Simulation summary

Na₃Er₂BiTe₆ (C2/m, No. 12) / r2SCAN+rVV10 shifted to the HSE06 gap / long-wavelength limit of the optical refractive index n_∞ 2.85 / ε_∞ 8.13 / optical constant n at 589 nm 3.26 / long-wavelength birefringence 0.207 / birefringence at 589 nm 0.347 / direct absorption edge (α = 1 μm⁻¹) 2.81 eV
CsMg₄SbP₂ (P4/mmm, No. 123) / r2SCAN+rVV10 shifted to the HSE06 gap / long-wavelength limit of the optical refractive index n_∞ 2.64 / ε_∞ 6.96 / optical constant n at 589 nm 2.93 / long-wavelength birefringence 0.002 / birefringence at 589 nm 0.021 / direct absorption edge (α = 1 μm⁻¹) 2.10 eV
RbLiGa₂H₈ (R3̄, No. 148) / r2SCAN shifted to the HSE06 gap / long-wavelength limit of the optical refractive index n_∞ 1.68 / ε_∞ 2.81 / optical constant n at 589 nm 1.71 / long-wavelength birefringence 0.009 / birefringence at 589 nm 0.009 / V_d 31
CsCoRe2O8 (C2/m) / r2SCAN+U shifted to the HSE06 gap / long-wavelength limit of the optical refractive index n_∞ 2.49 / ε_∞ 6.18 / optical constant n at 589 nm 2.32 / long-wavelength birefringence 0.706 / birefringence at 589 nm 0.565 / direct absorption edge (α = 1 μm⁻¹) 0.75 eV
scandium sesquiselenide (Fddd, No. 70) / r2SCAN shifted to the HSE06 gap / long-wavelength limit of the optical refractive index n_∞ 2.83 / ε_∞ 8.02 / optical constant n at 589 nm 3.32 / long-wavelength birefringence 0.014 / birefringence at 589 nm 0.063 / direct absorption edge (α = 1 μm⁻¹) 2.31 eV
K₂BaUTe₄ (P2/m, No. 10) / r2SCAN+rVV10 shifted to the HSE06 gap / long-wavelength limit of the optical refractive index n_∞ 2.32 / ε_∞ 5.39 / optical constant n at 589 nm 2.58 / long-wavelength birefringence 0.189 / birefringence at 589 nm 0.330 / direct absorption edge (α = 1 μm⁻¹) 2.33 eV
orthorhombic antimony(III) selenide / r2SCAN+rVV10 shifted to the HSE06 gap / long-wavelength limit of the optical refractive index n_∞ 3.21 / ε_∞ 10.3 / optical constant n at 589 nm 3.80 / long-wavelength birefringence 0.088 / birefringence at 589 nm 0.213 / direct absorption edge (α = 1 μm⁻¹) 1.29 eV [experiment: refractive index 4.939 (at 800 nm, crystalline state, ellipsometry), electronic permittivity 15.1 (Sb2S3 type, single crystal, along c, 90 K, infrared reflectivity)]
Ba₂CuO₂F (R3̄m, No. 166) / r2SCAN shifted to the HSE06 gap / long-wavelength limit of the optical refractive index n_∞ 1.82 / ε_∞ 3.31 / optical constant n at 589 nm 1.87 / long-wavelength birefringence 0.077 / birefringence at 589 nm 0.095 / V_d 21
α-potassium holmium tungstate / r2SCAN shifted to the HSE06 gap / long-wavelength limit of the optical refractive index n_∞ 2.06 / ε_∞ 4.23 / optical constant n at 589 nm 2.11 / long-wavelength birefringence 0.048 / birefringence at 589 nm 0.051 / V_d 31
Tl2AcNpSe4 (P2/m) / r2SCAN+rVV10 shifted to the HSE06 gap / long-wavelength limit of the optical refractive index n_∞ 2.64 / ε_∞ 6.97 / optical constant n at 589 nm 3.04 / long-wavelength birefringence 0.108 / birefringence at 589 nm 0.623 / direct absorption edge (α = 1 μm⁻¹) 2.19 eV
lead hexacyanoferrate(II) (P3̄, No. 147) / r2SCAN shifted to the HSE06 gap+SOC / long-wavelength limit of the optical refractive index n_∞ 2.02 / ε_∞ 4.08 / optical constant n at 589 nm 2.08 / long-wavelength birefringence 0.095 / birefringence at 589 nm 0.104 / V_d 23
C₂₀H₁₇F₅N₂O₂ (P1, No. 1) / r2SCAN+rVV10 shifted to the HSE06 gap / long-wavelength limit of the optical refractive index n_∞ 1.68 / ε_∞ 2.82 / optical constant n at 589 nm 1.71 / long-wavelength birefringence 0.164 / birefringence at 589 nm 0.178 / V_d 34